Q: What does DFT-r2SCAN give for intermetallic YSc15Zr4 (P4/mmm)?
A: The Sc–Zr nearest-neighbor distance is 3.18 Å, the NN Sc–Sc separation is 3.19 Å and the Y–Sc nearest-neighbor distance is 3.31 Å.

Task: estimate the r²SCAN+rVV10 result for thallium strontium uranium sulfide (Tl3Sr2US6) (C2/m).
Answer: absolute value of the spin moment μ_S at the U site (SOC included) 1.11 μ_B

Task: estimate the r²SCAN+rVV10 result for Sr4Ge2Bi5 (P2/m).
Answer: CIELAB lightness L* 77, a* (CIELAB colour) -4, yellowness (b*) 3 and chroma (C*_ab) 5

Q: What does DFT-r2SCAN give for Ba3GaO4F (I4/mcm)?
A: The mean Bader basin volume V_Bader of Ba is 22.8 Å3, the mean Bader basin volume V_Bader of Ga is 9.1 Å3, the mean Bader basin volume V_Bader of O is 15.6 Å3 and the mean Bader basin volume V_Bader of F is 13.2 Å3.

Q: What does r²SCAN+U give for sodium iron fluoride (NaFeF6) (P42nm)?
A: The site-resolved magnetic moment (Fe) is 2.51 μ_B.

Task: estimate the DFT-r2SCAN result for Ba2Rh2Sn2N (C2/m).
Answer: absorptive part of the interband relative permittivity at 0.5 eV 30, absorptive part of the interband relative permittivity at 0.75 eV 19, absorptive part of the interband relative permittivity at 1 eV 14, absorptive part of the interband relative permittivity at 1.25 eV 16, absorptive part of the interband relative permittivity at 1.5 eV 14 and absorptive part of the interband relative permittivity at 2 eV 11

Task: estimate the DFT-r2SCAN result for barium lanthanum oxide (BaLa2O4) (C2/c).
Answer: O 2p PDOS per atom integrated over occupied states 4.9 and occupied O 2p band centre relative to the VBM -1.12 eV

Q: What does DFT-r2SCAN give for intermetallic ScCrMn (I212121)?
A: The E_f is -0.02 eV per atom.

Task: estimate the DFT-r2SCAN result for intermetallic BaIn2Sn2 (I4/mmm).
Answer: absorptive part of the interband relative permittivity at 0.5 eV 24, absorptive part of the interband relative permittivity at 0.75 eV 10, absorptive part of the interband relative permittivity at 1 eV 7.3, absorptive part of the interband relative permittivity at 1.25 eV 8.2, absorptive part of the interband relative permittivity at 1.5 eV 17 and absorptive part of the interband relative permittivity at 2 eV 23

Task: estimate the DFT-r2SCAN result for yttrium iron germanide (Y2Fe3Ge4) (Cmce).
Answer: zz component of the Y electric-field-gradient tensor in its principal axis system -2.34 ×10²¹ V/m² and Y-site field-gradient asymmetry parameter 0.87

Task: estimate the DFT-r2SCAN result for intermetallic MgGa (P4/mmm).
Answer: width of the hyperbolic frequency range 0.15 eV and mean imaginary part of the interband dielectric function from 800 to 2500 nm 19

Task: estimate the DFT-r2SCAN result for intermetallic Y2Ga9Sn (P4/mmm).
Answer: NN Ga–Ga separation 2.97 Å, Y–Ga nearest-neighbor distance 2.99 Å and Ga–Sn nearest-neighbor distance 3.01 Å

Q: What does DFT-r2SCAN give for scandium tantalum carbide (Sc2TaC2) (C2/c)?
A: The volume per atom is 14.6 Å3/atom.

Q: What does DFT-r2SCAN give for ordered AgAlTe0.5S1.5 (C2)?
A: The r2SCAN band gap without spin-orbit coupling is 2.07 eV.

Q: What does DFT-HSE06 give for Bi6AtO12 (R-3)?
A: The magnitude of the largest O magnetic moment within atomic spheres is 0.13 μ_B.

Task: estimate the DFT-r2SCAN result for intermetallic SrCa2Pd (Cmcm).
Answer: zz component of the Sr electric-field-gradient tensor in its principal axis system 3.94 ×10²¹ V/m², Sr-site field-gradient asymmetry parameter 0.29, magnitude of the Sr quadrupole coupling constant 29.1 MHz, maximum strontium nuclear quadrupole resonance (NQR) frequency 4.81 MHz, zz component of the Ca electric-field-gradient tensor in its principal axis system 1.07 ×10²¹ V/m² and Ca-site field-gradient asymmetry parameter 0.25

Task: estimate the DFT-r2SCAN result for intermetallic Zr6CoPd (I4/mmm).
Answer: Fermi-level density of states 0.83 per eV per atom

Task: estimate the r²SCAN shifted to the HSE06 gap result for Li4P2O8·4H2O (P21/c).
Answer: long-wavelength refractive index 1.50, electronic part of the relative permittivity (ε_el) 2.25, refractive index at a wavelength of 589 nm 1.51, birefringence Δn at long wavelengths 0.051, optical birefringence at 589 nm 0.055 and ν_d 78

Q: What does DFT-r2SCAN give for calcium silicide (Ca8Si11) (Imm2)?
A: The 400–700 nm absorption cross section per volume of a sphere in water in the small-particle limit is 12 μm²/μm³ and the 700–1350 nm absorption cross section per volume of a sphere in water in the small-particle limit is 9.5 μm²/μm³.

Q: What does DFT-r2SCAN give for CaSc2Cu9 (R-3m)?
A: The volume per atom is 14.7 Å3/atom.

Q: What does DFT-r2SCAN give for Zr3NbZn2 (P4/mmm)?
A: The PDOS(E_F) of zirconium 4d orbitals per eV per atom of Zr is 0.97, the PDOS(E_F) of niobium 4d orbitals per eV per atom of Nb is 1.34 and the PDOS(E_F) of zinc 3d orbitals per eV per atom of Zn is 0.015.

Q: What does r²SCAN+U give for indium molybdenum fluoride (InMoF6) (R-3)?
A: The bulk modulus is 24 GPa.

Q: What does DFT-r2SCAN give for bismuth magnesium zirconium oxide (BiMg2ZrO6) (R3)?
A: The O 2p PDOS per atom integrated over occupied states is 5.1 and the occupied O 2p band centre relative to the VBM is -3.05 eV.

Task: estimate the r²SCAN+rVV10 result for K3TiS3 (C2/m).
Answer: electron mass 7° off the [101] direction 0.92 m₀, electron effective mass along the b axis 1.5 m₀ and [10−1]-direction electron mass 4.0 m₀

Q: What does r²SCAN+rVV10 give for ordered Sn2.5Ge0.5Sb2 (I4/mmm)?
A: The DOS at E_F with SOC is 0.45 per eV per atom.

Q: What does DFT-HSE06 give for Eu2H2ICl (P4mm)?
A: The calculated E_gap is 2.51 eV.

Task: estimate the r²SCAN+rVV10 result for ordered CdTe0.25Se0.5S0.25 (I-42m).
Answer: elastic constant C11 63.8 GPa, elastic constant C12 47.3 GPa, elastic constant C13 47.6 GPa, elastic constant C33 63.3 GPa, elastic constant C44 22.1 GPa and elastic constant C66 21.2 GPa

Q: What does DFT-r2SCAN give for scandium zinc germanide (Sc2Zn3Ge3) (Pmmm)?
A: The E_f is -0.39 eV per atom.

Task: estimate the r²SCAN+rVV10 result for C22H24CuN6O10 (P-1).
Answer: net spin moment 0.02 μB per atom

Q: What does r²SCAN+rVV10 give for ordered Sr3BiAs0.5P0.5 (P21/c)?
A: The energy offset between the first and second valence bands is 0.00 eV.

Task: estimate the DFT-r2SCAN result for Sc4Ru2ZnSn (R-3m).
Answer: 400–700 nm absorption cross section per volume of a sphere in water in the small-particle limit 13 μm²/μm³ and 700–1350 nm absorption cross section per volume of a sphere in water in the small-particle limit 7.4 μm²/μm³

Q: What does DFT-r2SCAN give for strontium palladium copper germanide (Sr2Pd4CuGe3) (P-4m2)?
A: The mean atoms-in-molecules (AIM) charge on Sr is 1.42 e, the mean atoms-in-molecules (AIM) charge on Pd is -0.68 e, the mean atoms-in-molecules (AIM) charge on Cu is 0.00 e and the mean atoms-in-molecules (AIM) charge on Ge is -0.04 e.